Crystal  Symmetry  Case  lab value  Functional  Remark  Result
ilmenite-type ZnGeO3  R-3  +1% biaxial strain in the (10-10) plane  ZnGeO3 (ilmenite type, high-pressure phase, R-3): a = 4.957, c = 13.86 Å  GGA-PBE  -  c lattice constant 14.19 Å; theoretical density 5.921 g/cm3; average nearest-neighbor distance 1.928 Å; shortest Zn–X distance (X in the first shell) 2.008 Å; largest Zn–ligand distance in the first coordination shell 2.036 Å; relative change in the (10-10) interplanar spacing -0.787 %
Ga$_2$IrMn  P4/mmm  -1% uniaxial strain along [100]  -  GGA-PBEsol  -  c lattice constant 6.534 Å; theoretical density 12.03 g/cm3; average nearest-neighbor distance 2.595 Å; shortest Ir–X distance (X in the first shell) 2.606 Å; largest Ir–ligand distance in the first coordination shell 3.267 Å; avg. transverse strain ε$_T$ 0.370 %
ScCsRb$_2$F$_6$  I4/m  +1.2% biaxial strain in the (110) plane  -  r²SCAN  -  c lattice constant 9.821 Å; theoretical density 3.707 g/cm3; average nearest-neighbor distance 2.281 Å; shortest Rb–X distance (X in the first shell) 2.869 Å; largest Rb–ligand distance in the first coordination shell 2.896 Å; relative change in the (110) interplanar spacing -1.159 %
AlInSc$_2$N$_4$  I-4m2  +1.6% biaxial strain in the (100) plane  -  GGA-PBEsol  -  c lattice constant 8.883 Å; theoretical density 5.343 g/cm3; average nearest-neighbor distance 2.146 Å; shortest In–X distance (X in the first shell) 2.217 Å; largest In–ligand distance in the first coordination shell 2.282 Å; relative change in the (100) interplanar spacing -1.222 %
TiTaC$_2$  P4/mmm  +1.6% uniaxial strain along [100]  -  GGA-PBEsol  -  c lattice constant 4.350 Å; theoretical density 9.924 g/cm3; average nearest-neighbor distance 2.175 Å; shortest Ti–X distance (X in the first shell) 2.175 Å; largest Ti–ligand distance in the first coordination shell 2.205 Å; avg. transverse strain ε$_T$ -0.347 %
tetragonal La2CoO4  I4/mmm  -2% uniaxial strain along [100]  -  GGA-PBE  -  c lattice constant 12.89 Å; theoretical density 7.095 g/cm3; average nearest-neighbor distance 2.148 Å; shortest O–X distance (X in the first shell) 1.880 Å; largest O–ligand distance in the first coordination shell 2.346 Å
zircon (ZrSiO$_4$)  -  +1.5% biaxial strain in the (100) plane  unstrained ZrSiO4 (zircon, I41/amd): a = 6.604, c = 6.006 Å (natural, annealed 1 h at 1100 C in borate flux, X-ray powder diffraction), density 4.7 g/cm³ (298 K)  r²SCAN  -  c lattice constant 6.086 Å; theoretical density 4.528 g/cm3; average nearest-neighbor distance 1.716 Å; shortest O–X distance (X in the first shell) 1.634 Å; largest O–ligand distance in the first coordination shell 1.636 Å; relative change in the (100) interplanar spacing -0.775 %
Zr5Al2C3  R-3m  +1.6% biaxial strain in the (11-20) plane  -  GGA-PBEsol  -  c lattice constant 52.26 Å; theoretical density 5.470 g/cm3; average nearest-neighbor distance 2.435 Å; shortest C–X distance (X in the first shell) 2.241 Å; largest C–ligand distance in the first coordination shell 2.397 Å; relative change in the (11-20) interplanar spacing -0.734 %
ordered Cd$_{0.5}$Hg$_{0.5}$S  P3m1  +2.4% biaxial strain in the (10-10) plane  -  GGA-PBEsol  -  c lattice constant 6.913 Å; theoretical density 6.097 g/cm3; average nearest-neighbor distance 2.549 Å; shortest Hg–X distance (X in the first shell) 2.560 Å; largest Hg–ligand distance in the first coordination shell 2.570 Å; relative change in the (10-10) interplanar spacing -2.715 %
Au$_2$AsPO$_8$  C2  -  -  GGA-PBE  doubtful  c lattice constant 7.825 Å
W3TlO9  P6mm  -1.2% biaxial strain in the (10-10) plane  -  GGA-PBE  -  c lattice constant 3.800 Å; theoretical density 8.177 g/cm3; average nearest-neighbor distance 2.003 Å; shortest Tl–X distance (X in the first shell) 3.092 Å; largest Tl–ligand distance in the first coordination shell 3.114 Å; relative change in the (10-10) interplanar spacing 0.441 %
tetragonal perovskite lead titanium oxide  -  -1% biaxial strain in the (001) plane  unstrained PbTiO3 (tetragonal perovskite, P4mm): a = 3.9, c = 4.142 Å (298 K, X-ray powder diffraction)  GGA-PBEsol  doubtful  c lattice constant 4.341 Å
WHfS2Te2  P-6m2  -1% biaxial strain in the (0001) plane  -  rev-vdW-DF2  doubtful  c lattice constant 13.17 Å
titanium monocarbide  P6$_3$/mmc  +1% biaxial strain in the (10-10) plane  unstrained TiC (Fm-3m): density 4.9 g/cm³ (whisker)  GGA-PBEsol  -  c lattice constant 4.294 Å; theoretical density 4.173 g/cm3; average nearest-neighbor distance 2.064 Å; shortest C–X distance (X in the first shell) 2.064 Å; largest C–ligand distance in the first coordination shell 2.147 Å; relative change in the (10-10) interplanar spacing -1.170 %
Sr2MnCoO6  P4/mmm  -2.4% biaxial strain in the (100) plane  -  DFT-LDA  -  c lattice constant 7.371 Å; theoretical density 6.294 g/cm3; average nearest-neighbor distance 1.984 Å; shortest Mn–X distance (X in the first shell) 1.813 Å; largest Mn–ligand distance in the first coordination shell 1.901 Å; relative change in the (100) interplanar spacing 2.346 %
ordered Mg$_{0.25}$Zn$_{0.75}$O  R3m  -2% uniaxial strain along [1-100]  -  GGA-PBEsol  -  c lattice constant 31.60 Å; theoretical density 5.010 g/cm3; average nearest-neighbor distance 1.968 Å; shortest Zn–X distance (X in the first shell) 1.970 Å; largest Zn–ligand distance in the first coordination shell 1.979 Å; avg. transverse strain ε$_T$ 0.743 %
MgGe$_2$TiO$_5$  P3m1  -  -  r2SCAN+rVV10  doubtful  c lattice constant 15.47 Å
LiHTa2O6  R3  -  -  GGA-PBEsol  doubtful  c lattice constant 14.74 Å
LuZnKH$_6$  P3m1  -  -  GGA-PBEsol  doubtful  c lattice constant 4.129 Å
Zn$_2$Na$_2$CSe  P4mm  +1.2% uniaxial strain along [001]  -  GGA-PBEsol  doubtful  c lattice constant 7.133 Å; largest Na–ligand distance in the first coordination shell 3.066 Å
RbCs$_3$ClI$_3$  R-3m  -1% biaxial strain in the (10-10) plane  -  GGA-PBEsol  -  c lattice constant 7.612 Å; theoretical density 4.476 g/cm3; average nearest-neighbor distance 3.762 Å; shortest Cl–X distance (X in the first shell) 3.762 Å; largest Cl–ligand distance in the first coordination shell 3.811 Å; relative change in the (10-10) interplanar spacing 0.760 %
YSc3O6  R3  +4.5% biaxial strain in the (11-20) plane  -  GGA-PBE  -  c lattice constant 15.13 Å; theoretical density 4.040 g/cm3; average nearest-neighbor distance 2.102 Å; shortest O–X distance (X in the first shell) 2.060 Å; largest O–ligand distance in the first coordination shell 2.461 Å; relative change in the (11-20) interplanar spacing -3.841 %
SnNbBa$_2$O$_6$  P4/mmm  -2.25% biaxial strain in the (001) plane  -  GGA-PBEsol  doubtful  c lattice constant 8.403 Å; shortest O–X distance (X in the first shell) 2.027 Å; largest O–ligand distance in the first coordination shell 2.166 Å; relative change in the (001) interplanar spacing 1.000 %
K2NiF4-type distrontium stannate  I4/mmm  +1% biaxial strain in the (100) plane  unstrained Sr2SnO4 (K2MgF4 type, I4/mmm): a = 4.037, c = 12.53 Å  GGA-PBEsol  -  c lattice constant 12.68 Å; theoretical density 5.678 g/cm3; average nearest-neighbor distance 2.150 Å; shortest Sn–X distance (X in the first shell) 2.017 Å; largest Sn–ligand distance in the first coordination shell 2.072 Å; relative change in the (100) interplanar spacing -0.520 %
MgGePBi  R3m  -  -  GGA-PBE  doubtful: the k-mesh, or the interpolation on it, may be too coarse  c lattice constant 27.94 Å
B$_2$NSb  P-6m2  -  -  rev-vdW-DF2  doubtful  c lattice constant 6.416 Å
PdLi$_2$H$_4$  I4/mmm  -  -  r²SCAN  doubtful  c lattice constant 5.612 Å
NiCoFe$_2$  P4/mmm  +1% biaxial strain in the (100) plane  -  GGA-PBEsol  -  c lattice constant 5.359 Å; theoretical density 8.675 g/cm3; average nearest-neighbor distance 2.426 Å; shortest Co–X distance (X in the first shell) 2.424 Å; largest Co–ligand distance in the first coordination shell 2.904 Å; relative change in the (100) interplanar spacing -1.900 %
hcp cadmium metal  -  -1.5% biaxial strain in the (0001) plane  unstrained Cd (hcp, P63/mmc): density 8.64 g/cm³ (293 K); unstrained Cd (hexagonal close-packed, P63/mmc): a = 2.979, c = 5.617 Å  GGA-PBEsol  doubtful: the k-mesh, or the interpolation on it, may be too coarse  c lattice constant 5.660 Å; theoretical density 9.167 g/cm3; largest Cd–ligand distance in the first coordination shell 3.283 Å; relative change in the (0001) interplanar spacing 0.567 %
manganese(II) selenide  P6$_3$/mmc  -  -  GGA-PBEsol  not the ground state; doubtful  c lattice constant 5.627 Å; average nearest-neighbor distance 2.584 Å
Nb$_2$LiNaO$_6$  R3  -0.8% biaxial strain in the (11-20) plane  -  GGA-PBE  -  c lattice constant 13.91 Å; theoretical density 4.431 g/cm3; average nearest-neighbor distance 1.957 Å; shortest Na–X distance (X in the first shell) 2.319 Å; largest Na–ligand distance in the first coordination shell 2.549 Å; relative change in the (11-20) interplanar spacing 0.576 %
Al$_4$NiPt$_3$  R3  +3% uniaxial strain along [11-20]  -  GGA-PBE  -  c lattice constant 8.330 Å; theoretical density 10.79 g/cm3; average nearest-neighbor distance 2.538 Å; shortest Pt–X distance (X in the first shell) 2.517 Å; largest Pt–ligand distance in the first coordination shell 3.140 Å; avg. transverse strain ε$_T$ -0.925 %